First-principles data

When BrFNi (space group P21/m) is calculated with PBEsol+DMFT, the long-time d-shell moment in the paramagnet (maximum over sites) is 1.906 Bohr magnetons and the maximum equal-time d-shell moment is 1.931 Bohr magnetons. When SrV2PdO8 (strontium vanadium palladium oxide) (space group P-3) is calculated with PBEsol+DMFT, the long-time d-shell moment in the paramagnet (maximum over sites) is 0.000 Bohr magnetons and the maximum equal-time d-shell moment is 1.106 Bohr magnetons. When BCu3S4 (space group I-42m) is calculated with PBEsol+DMFT, the long-time d-shell moment in the paramagnet (maximum over sites) is 0.034 Bohr magnetons, the maximum equal-time d-shell moment is 0.464 Bohr magnetons and the quasiparticle mass enhancement is 1.021. When the Hf-Nb compound HfNb (space group Cmmm) is calculated with PBEsol+DMFT, the long-time d-shell moment in the paramagnet (maximum over sites) is 0.191 Bohr magnetons, the maximum equal-time d-shell moment is 1.763 Bohr magnetons and the quasiparticle mass enhancement is 1.086. When Sr2NbO4 (space group I4/mmm) (at 20 GPa) is calculated with PBEsol+DMFT, the long-time d-shell moment in the paramagnet (maximum over sites) is 0.326 Bohr magnetons, the maximum equal-time d-shell moment is 1.484 Bohr magnetons and the quasiparticle mass enhancement is 1.345. We ran PBEsol+DMFT on MnPd2Pb (space group Fm-3m) (on the lattice of MnPd2Sn) and found that its long-time d-shell moment in the paramagnet (maximum over sites) is 3.945 Bohr magnetons and its maximum equal-time d-shell moment is 4.024 Bohr magnetons. When TbRu2B2 (space group I4/mmm) is calculated with PBEsol+DMFT, the long-time d-shell moment in the paramagnet (maximum over sites) is 0.124 Bohr magnetons, the maximum equal-time d-shell moment is 1.494 Bohr magnetons and the quasiparticle mass enhancement is 1.103. We ran PBEsol+DMFT on Ni3Sn (space group P63/mmc) and found that its long-time d-shell moment in the paramagnet (maximum over sites) is 0.088 Bohr magnetons, its maximum equal-time d-shell moment is 0.984 Bohr magnetons and its quasiparticle mass enhancement is 1.511. When the Hf-Co-In compound HfCo2In (space group Fm-3m) is calculated with PBEsol+DMFT, the long-time d-shell moment in the paramagnet (maximum over sites) is 0.476 Bohr magnetons, the maximum equal-time d-shell moment is 1.462 Bohr magnetons and the quasiparticle mass enhancement is 1.987. When NiAs-type iron(II) telluride is calculated with PBEsol+DMFT, the long-time d-shell moment in the paramagnet (maximum over sites) is 1.139 Bohr magnetons, the maximum equal-time d-shell moment is 1.977 Bohr magnetons and the quasiparticle mass enhancement is 2.576. When Ta2MoVS8 (tantalum molybdenum vanadium sulfide) (space group Pmm2) is calculated with PBEsol+DMFT, the long-time d-shell moment in the paramagnet (maximum over sites) is 0.862 Bohr magnetons, the maximum equal-time d-shell moment is 1.939 Bohr magnetons and the quasiparticle mass enhancement is 1.546. When the W-Ru compound WRu5 (space group P-62m) is calculated with PBEsol+DMFT, the long-time d-shell moment in the paramagnet (maximum over sites) is 0.090 Bohr magnetons, the maximum equal-time d-shell moment is 1.567 Bohr magnetons and the quasiparticle mass enhancement is 1.154.